Simulation summary

amorphous indium-gallium oxide (3:1 In:Ga), In atom (bonded to 4 O; 3.63 Å from the defect) at an O vacancy holding one H (charge +1; as H on metal; the missing O was bonded to 3 In and 1 Ga; nearest metals In at 2.1 Å, In at 2.1 Å, Ga at 2.4 Å, In at 2.6 Å and In at 3.6 Å) by HSE06 on r2SCAN geometries (remark: such values missed their lab check, which had only other elements; a learned potential made the glass) => QCC C_Q for In-115 242 MHz
amorphous multicomponent oxide with In, Ga and Zn cations in a mole ratio of 3:2:1, In atom (bonded to 5 O at 2.09 to 2.38 Å), quenched structure 4, no defects by DFT (r2SCAN) (remark: such values missed their lab check, which had only other elements; a learned potential made the glass) => QCC C_Q for In-115 212 MHz, η (EFG) 0.41
amorphous In-Ga-Zn oxide (In:Ga:Zn = 3:1:1), In atom (bonded to 5 O; 3.99 Å from the defect) at an O vacancy holding one H (charge -1; as H on metal; the missing O was bonded to 2 In and 2 Zn; nearest metals Zn at 1.7 Å, In at 1.9 Å, Zn at 2.2 Å, In at 2.4 Å and Zn at 3.3 Å) by LAK on r2SCAN geometries (remark: such values missed their lab check, which had only other elements; a learned potential made the glass; it may ionize in a larger cell; metals trap two of the electrons, and in HSE06 such forms are almost never as stable as charge +1) => QCC C_Q for In-115 185 MHz
amorphous multicomponent oxide with In, Ga and Zn cations in a mole ratio of 2:1:3, In atom (bonded to 6 O; to 5 O without the defect; 3.88 Å from the defect) at interstitial H (charge -1; as H on metal; nearest metals Zn at 1.7 Å, Zn at 1.7 Å, Zn at 2.5 Å, Zn at 2.7 Å and In at 3.0 Å) by DFT (r2SCAN) (remark: such values missed their lab check, which had only other elements; a learned potential made the glass; usually not the lowest form at this charge; includes a lasting rearrangement of the glass; the sign means little, as η is near 1) => QCC C_Q for In-115 -158 MHz, η (EFG) 0.98